| compound | case | method | remark | distance from adsorbate Mo to the bonded surface Al atom [Å] | Δz above the uppermost heavy atom of the adsorbate-free surface [Å] |
|---|---|---|---|---|---|
| clean (110) surface of RuAl | Mo atom (bonded to 2 O and 2 Cl, and to 2 Ru and Al of the surface) of intact adsorbed MoO2Cl2, adsorbate coverage of 1.00 per nm² | r²SCAN+rVV10 | partly dissociated, with a bond stretched by over 18%; at best metastable, as a reacted form is lower | 2.94 | 2.2 |